formula, space group, method, electron effective mass [m_e]
AmVSi2O7, C2, r2SCAN+U, 7.50
Li2YAcTe4, P2/m, r2SCAN+rVV10, 0.45
ScAlCO, P6_3mc, r2SCAN, 0.65
NbSeBr3, P2/c, r2SCAN+rVV10, 1.80
C8H9NO6, P-1, r2SCAN+rVV10, 3.20
Ca3Fe4V6O24, P-1, r2SCAN+U, 18.00
NaPa(AsO4)2, I-4m2, r2SCAN, 16.00
Ca2NiWO6, C2/m, r2SCAN+U, 5.90
Ag3Sc3HfTe8, R-3m, r2SCAN+rVV10, 0.65
K3Sc3TiS8, R-3m, r2SCAN, 1.90
Sr2VO3(PO4), Cm, r2SCAN, 8.90
AcO(OH), P21, r2SCAN, 0.41
CsYTiSe4, P21/m, r2SCAN+rVV10, 2.40
FrY5S8, C2/m, r2SCAN+rVV10, 0.70
Sr3CoTa2O9, P-3m1, r2SCAN+U, 0.84
BiHgInS4, Imma, r2SCAN+rVV10, 0.25
CaLaFeTaO6, Pc, r2SCAN+U, 7.00
CaAl2GeO6, C2/c, r2SCAN, 0.48
(H3O)(HF)F, P2_1/c, r2SCAN+rVV10, 0.56
Zr2N2Se, Immm, r2SCAN, 0.52
KBiCl6, P1, r2SCAN+rVV10, 6.40
nickel hexafluorosilicate (NiSiF6), R-3, r2SCAN+U, 10.00
RbZn2SbH2, Cmcm, r2SCAN, 0.49
FeGa2GeO6, C2/c, r2SCAN+U, 0.30